Calculated properties

gas-phase dissociative ionization e⁻ + ZnCl(OMe) → Zn(OMe) + Cl⁺ + 2 e⁻
functional: B2GP-PLYP-D3(BJ)//ωB97X-D3(BJ)
remark: not checked against measurements
thermochemical reaction threshold ΔE(0 K): 17.28 eV

the gas-phase dissociative ionization e⁻ + RhCp(NMe3) → Rh(NMe3)⁺ + Cp + 2 e⁻
functional: B2GP-PLYP-D3(BJ)//ωB97X-D3(BJ)
remark: not checked against measurements; a ground state's spin is unsure
thermochemical reaction threshold ΔE(0 K): 9.21 eV

gas-phase dissociative ionization e⁻ + HfPh(OMe)3 → Hf(OMe)3⁺ + Ph + 2 e⁻
functional: PBE0-D3(BJ)//ωB97X-D3(BJ)
remark: not checked against measurements
thermochemical reaction threshold ΔE(0 K): 9.69 eV

the gas-phase dissociative ionization e⁻ + SnH2Me2 → SnHMe2 + H⁺ + 2 e⁻
functional: ωB97M-V//ωB97X-D3(BJ)
remark: not checked against measurements
thermochemical reaction threshold ΔE(0 K): 16.69 eV